DFT results

Crystal & System & Method & Remark & Result \\
\hline
gas-phase bond cleavage in MoCl5(SH)⁻ yielding MoCl4(SH) + Cl⁻ & - & ωB97M-V//ωB97X-D3(BJ) & not checked against measurements; far from the other functionals & dissociation energy at 0 K 2.04 eV \\
NaCl-type AlN with Yb substituting 4.17% of the cations & 0 GPa, Al46Yb2N48 quasirandom supercell, single configuration & DFT (PBEsol) & not checked against measurements & lattice constant a 4.088 Å \\